First-principles data

When rock salt GaN with Li on 4.17% of the cation sites and Hf on 8.33% of the cation sites (stress-free, one quasi-random Ga42Hf4Li2N48 cell) is calculated with r²SCAN+rVV10, the effective number of nearest neighbors of Ga is 5.8, the average bond length lav of Ga is 2.108 angstrom, the effective number of nearest neighbors of Li is 5.9, the average bond length lav of Li is 2.230 angstrom, the effective number of nearest neighbors of Hf is 5.9 and the average bond length lav of Hf is 2.163 angstrom.
When the band of the N-H stretch of hydrogen-bonded NH2 bonded to Hf and Si (one mode per cell) at the reacting site after the step N-H* + HfI4 → N-HfI3* + HI on β-Si3N4(0001) functionalized with NH2 at 6.0/nm² and NH at 6.0/nm² (1.5 nm² surface cell) is calculated with DFT (PBEsol) (remark: not checked against measurements; the product may have lower forms; rough, from few k-points), the IR intensity per cell summed over both in-plane directions is 500 km/mol.
When the gas-phase ligand exchange HfI4 + In(CH3)3 → Hf(CH3)I3 + In(CH3)2I is calculated with ωB97M-V//ωB97X-D3(BJ), the κ_Eckart (highest TS, 100 °C) is 1, the κ_Eckart (highest TS, 200 °C) is 1, the κ_Eckart (highest TS, 300 °C) is 1 and the κ_Eckart (highest TS, 400 °C) is 1.
We ran RPBE at r²SCAN's lattice on Mg on Si's site in 4H-SiC [P63mc] (4H polytype, charge -1, nearly C3v symmetry, local vibrational mode: the 2nd highest of 4, mostly of atoms other than the defect's Mg, in a phonon gap) (remark: its lab check passed, but had no case like this) and found that its harmonic frequency calculated in the 96-atom host supercell with one k-point is 668 cm-1.
We ran r²SCAN+rVV10 on a B atom (in B2H6; bonded to 4 H, and to Cu of the surface) of reacted B2H6 (rearranged) on bare Cu2O(111) (coverage 0.81 per nm²) (remark: another termination may be more stable; the surface is metastable, as it has a lower form; includes a rearrangement of the slab; other products may be lower) and found that its minimum B–H bond length is 1.19 angstrom, its largest bond length d(B–H) is 1.28 angstrom, its adsorbate–substrate bond distance d(B–Cu) is 2.10 angstrom and its z coordinate relative to the highest non-hydrogen atom of the slab without adsorbate is 1.5 angstrom.
We ran hybrid DFT (HSE06) on Sn on In's site in InAlP2 [P-4m2] (remark: a lower state may be missing; a charge may not be stable; a further charge may be stable; this method missed its lab check) and found that its lowest thermodynamically stable charge state is -1 e.
When the reaction Ni(Me-amd)2(g) + 5 AlH3(N(CH3)3)(g) → NiAl3(s) + 2 AlH2(Me-amd)(g) + 5 N(CH3)3(g) + 11/2 H2(g) (Me-amd: N,N'-dimethylacetamidinate) is calculated with rev-vdW-DF2 (remark: this method missed its lab check, putting depositions too far uphill), the reaction free energy at 200 °C with each gas at 1 bar is -7.96 eV, the reaction free energy at 300 °C with each gas at 1 bar is -8.76 eV and the reaction free energy at 400 °C with each gas at 1 bar is -9.57 eV.
We ran DFT (r2SCAN) on Cl trapped at a vacancy of Si in hexagonal palladium silicide [P-62m, #189] (lowest-energy V_Si site, Cl neighbors: 9 Pd, incl. E_f(V_Si), μ_Cl from Cl2(g), μ_Si from pure Si) (remark: not checked against measurements) and found that its heat of solution without zero-point correction is 2.08 eV and its dissolution energy including zero-point vibrational energy is 2.10 eV.
We ran RPBE//rev-vdW-DF2 on the reaction Zr(MeCp)* + H* → Zr* + MeCpH* on Si-terminated ZrSi2(021) (axes c < a < b) (MeCpH: 1-methylcyclopentadiene) (remark: this method puts whole depositions too far uphill) and found that its reaction energy relative to isolated adsorbed species, without coadsorbate interactions is 2.39 eV.
We ran r²SCAN+rVV10 on the removal of one surface atom as GaBr3(g) on initially clean GaN(10-10) with 3.0 adsorbed HBr molecules per nm² (0.99 nm² supercell) (remark: not checked against measurements; an upper bound) and found that its ΔE_rem (minimum over sites found, any ligands supplied by the surface) is 8.44 eV.
We ran r²SCAN+rVV10 on a single Al adatom on Cu(110) and found that its nearest-neighbor Cu distance at the saddle point of the minimum-barrier hop is 2.31 angstrom, its transition-state height above the clean surface's topmost atom, for the lowest-barrier hop is 1.13 angstrom, its Bader partial charge at the lowest-barrier hop's transition state is 1.10 e and its abs(μ_spin) on the adatom (Hirshfeld, easiest-hop saddle) is 0.00 Bohr magnetons.
When gaseous SiH2(tBu) (name: (tert-butyl)dihydridosilicon) is calculated with binary-encounter-Bethe (BEB) theory on G0W0 levels//ωB97X-D3(BJ) (remark: not checked against measurements), the peak position of the electron-impact ionization cross section is 68 eV.
When Au hopping between interstitial positions in magnesia (path: the lowest for long-range travel, charge +1) is calculated with DFT (r2SCAN) (remark: not checked against measurements), the diffusion barrier at -1.5% volume change under isotropic (hydrostatic) strain is 0.421 eV, the diffusion barrier at +1.5% volume change under isotropic (hydrostatic) strain is 0.408 eV, the activation energy for migration in the most favorable orientation, (001) biaxial strain of -2% is 0.449 eV, the activation energy for migration in the most favorable orientation, (001) biaxial strain of +2% is 0.636 eV, the Em under [110] uniaxial stress at -1% strain (most favourable orientation) is 0.409 eV and the Em under [110] uniaxial stress at +1% strain (most favourable orientation) is 0.520 eV.
We ran optB88-vdW//rev-vdW-DF2 on the reaction Ru(cymene)(tmm)* → Ru(cymene)* + tmm* on Ru(0001) precovered with 5.0 H per nm² (1.59 nm² cell, cymene: p-cymene, tmm: trimethylenemethane) (remark: the same calculation in rev-vdW-DF2 missed its lab check on clean surfaces' barriers; the search may have missed a lower arrangement of the layer; the clean surface's value is doubtful; DFT didn't follow the whole path; it binds differently on the clean surface) and found that its ΔEa,app (covered − clean), with gas-phase reference states is -0.35 eV.
When WO2Cl2 on silicon-terminated tetragonal WSi2(112) with a pre-existing CH3 coverage of 4.8 per nm² (supercell area of 1.24 nm²) is calculated with optB88-vdW//rev-vdW-DF2 (remark: a rough estimate, and no saddle), the molecular penetration barrier of the covering layer, gas-phase reference is 0.22 eV.
When S_O in monoclinic gallium(III) oxide (charge +3, spin 1/2, on the O site with 3 Ga at a mean 1.91 Å, about C1 symmetry, nucleus: O with 1 S at 1.58 Å and 1 Ga at 2.02 Å, 1.58 Å from the atom with the most spin) is calculated with hybrid DFT (HSE06) (remark: this charge is never the stable one), the Np↑ − Np↓ in the atom's PAW sphere is 0.146 electrons.
When Nb_Al in cubic Al8SbAs7 [F-43m, #216] (site 16e of an ordered alloy, 4 As neighbours, ⟨d⟩ = 2.48 Å, all Δμ = 0 (elemental references)) is calculated with rev-vdW-DF2 with HSE06 band edges (remark: not checked against measurements), the ΔHf (EF = E_VBM + Eg/2) is 2.50 eV and the thermodynamically stable charge state at EF = E_VBM + Eg/2 is 0.00 e.
We ran DFT (LDA) on an uncharged 180° domain wall in an SnS-type monolayer of PbGeSe2 (Ge and Se above, Pb and Se below) (started on a row with a lower metal, two walls per 10 cells) (remark: not checked against measurements; the wall may be at a saddle, and functionals differ widely) and found that its domain wall formation energy (< 0 when stripe domains are lower in energy) is 34.78 meV/Å, its wDW from the steepest inter-row gradient is 4.7 angstrom and its maximum polar displacement between domain walls normalized to the single-domain value is 1.02.
When an O atom (bonded to 4 In; 2.47 Å from the defect) at interstitial H (charge +1; as a hydroxyl; nearest metals In at 2.5 Å, In at 2.6 Å, In at 2.6 Å, In at 2.8 Å and In at 3.1 Å) in amorphous multicomponent oxide with In, Ga and Zn cations in a mole ratio of 10:1:1 is calculated with DFT (r2SCAN) (remark: such values missed their lab check; a learned potential made the glass; includes a lasting rearrangement of the glass), the ¹⁷O quadrupolar coupling constant C_Q is 3.44 MHz and the EFG asymmetry parameter η is 0.80.
We ran harmonic transition-state theory on r²SCAN+rVV10//rev-vdW-DF2 on the reaction Mo(N(CH3)2)* → Mo(CH3NCH2)* + H* on Mo/Si-terminated tetragonal MoSi2(110) (remark: the same calculation in rev-vdW-DF2 missed its lab check on barriers; the barrier may be too low, as DFT didn't follow the whole path) and found that its log10 k_fwd (s⁻¹) at 200 °C is 7.7, its log10 k_fwd (s⁻¹) at 300 °C is 8.6, its log10 k_fwd (s⁻¹) at 400 °C is 9.2 and its base-10 logarithm of the per-site reverse rate constant in s⁻¹ at 300 °C and unit coverages is 11.1.
When an O vacancy with added N near the interface of amorphous Al2O3 on amorphous InGaZn4O7 (6.4 Å into the amorphous InGaZn4O7 from interface 1) is calculated with TASK (remark: one site in one model; a metastable level in HSE06; the glass itself may hold the carrier; the passivant doesn't stay bonded at the defect; a nearby site is lower; a lower state of another sort isn't counted; includes a wider rearrangement of the stack; the same calculation in HSE06 missed its lab check), the (+5/+4) charge transition level above the a-InGaZn4O7 VBM is 0.92 eV.
We ran RPBE on r²SCAN+rVV10 geometries on a shorted FeCAP made of (001)-oriented Pca21 HfO2 and W(110) electrodes (8 cation planes thick, bcc W strained to fit the film, abrupt single-domain model, polarization counted from cubic fluorite, with 1 O added for each outermost cation at its top interface, polarized away from the top interface) (remark: the same calculation in HSE06 missed its lab check) and found that its electron Schottky barrier height with polarization pointing away from the interface is 1.94 eV, its Schottky barrier for electrons ΦBn (P toward the contact) is 2.15 eV, its hole Schottky barrier height with polarization pointing away from the interface is 2.63 eV and its depth of the valence-band maximum below the electrode Fermi level (P toward the interface) is 2.41 eV.
When the recoil ejection of O from the surface of bare bixbyite In2O3(111) (O knocked outward at 0° to the surface normal, no atom higher, 3 O-In bonds to the substrate, 1.78 nm² supercell at 0 K) is calculated with r²SCAN molecular dynamics (remark: not checked against measurements; not converged with the k-mesh), the minimum recoil kinetic energy needed to escape the surface is 6.38 eV and the threshold recoil energy / frozen-atom removal energy is 1.07.
We ran LAK on r²SCAN geometries on an H atom (neighbours Zn at 1.68 Å (which has 3 O), In at 1.87 Å (4 O), Zn at 2.23 Å (4 O); nearest O at 2.57 and 2.62 Å) at interstitial H (charge -1; as H on metal; nearest metals Zn at 1.7 Å, In at 1.9 Å, Zn at 2.2 Å, Zn at 3.3 Å and In at 3.5 Å) in amorphous In-Ga-Zn oxide (In:Ga:Zn = 5:1:6) (remark: such values missed their lab check, which had only other elements; a learned potential made the glass; usually not the lowest form at this charge) and found that its nuclear quadrupole coupling constant C_Q of ²H is 0.064 MHz and its EFG asymmetry parameter η is 0.37.